Computed values

At the HSE06 level, the (010) surface of Ir3LaMg3Y2 [Amm2, orthorhombic] (slab thickness = 6.3 Å) (remark: doubtful) shows a WF of 3.2 eV.

According to HSE06, neutral Cu on the Zn site in Cu2O4Zn [C2/c, monoclinic] (simulation box of 28 atoms) has a calculated widest DOS gap near the Fermi level EF of 1.637 eV, a calculated highest occupied to lowest unoccupied eigenvalue gap of 1.637 eV, a total magnetic moment per cell of 1 μ_B and a maximum spin magnetic moment on a single atom of 0.767 μ_B.